Simulation summary

With r2SCAN meta-GGA, we obtain for ZrInTe in P4/nmm, tetragonal a real part of the dielectric function at 633 nm of 7.9 and an imaginary part of the relative permittivity at 633 nm of 10.